Formula  Symmetry  Functional  Magnetic moment per atom [Bohr magnetons per atom]
orthorhombic iron gallium germanide FeGaGe  Fddd  r2SCAN  0.65